DFT results

DFT-r2SCAN gives Hf5Al2N3 [R-3m] a lattice parameter a of 3.174 angstrom and a c of 50.88 angstrom.

DFT-r2SCAN predicts that TaW3GeSi7 [P4mm] has a lattice parameter a of 4.580 angstrom and a c of 7.934 angstrom.

DFT-r2SCAN predicts that monoclinic Ga2Al3O8 [C2/m] has a lattice parameter a of 9.727 angstrom, a b of 5.710 angstrom and a c of 4.896 angstrom.

DFT-r2SCAN predicts that CaMgSc4O8 [R3m] has a lattice parameter a of 6.263 angstrom and a c of 15.54 angstrom.